First-principles data

When triclinic MnTiV$_2$O$_6$ (P1, triclinic) is calculated with r2SCAN+U and HSE06 (remark: signs depend on the cell's orientation), the piezoelectric stress coefficient (e21) is -0.42 C/m², the piezoelectric stress coefficient (e22) is -0.31 C/m², the piezoelectric stress coefficient (e23) is -0.07 C/m², the piezoelectric stress coefficient (e24) is -1.13 C/m², the piezoelectric stress coefficient (e25) is -0.57 C/m² and the piezoelectric stress coefficient (e26) is -0.41 C/m².

When triclinic Sr$_2$La$_2$MgTi$_3$O$_{12}$ (P1, triclinic) is calculated with DFT-r2SCAN (remark: signs depend on the cell's orientation), the piezoelectric stress coefficient (e11) is -4.37 C/m², the piezoelectric stress coefficient (e12) is -3.24 C/m², the piezoelectric stress coefficient (e13) is -0.79 C/m², the piezoelectric stress coefficient (e14) is 0.06 C/m², the piezoelectric stress coefficient (e15) is -0.52 C/m² and the piezoelectric stress coefficient (e16) is -0.35 C/m².